Computed values

## Al3BN2P2 (P3m1), (11-20) surface, 4.9 Å film
r²SCAN results
electron affinity: 3.71 eV